{"formula": "oxygen vacancy near the a-SiO2/β-Ga2O3(-201) interface", "case": "1.7 Å into the β-Ga2O3 layer from interface 1, site with 3 gallium neighbours", "xc": "r²SCAN", "remark": "one site in one model; shallow levels aren't counted; a nearby site is lower; a lower state of another sort isn't counted", "equilibrium charge state for EF at EV of β-Ga2O3 [e]": 2, "stable defect charge with Fermi energy at the conduction band bottom of β-Ga2O3 [e]": 0.00}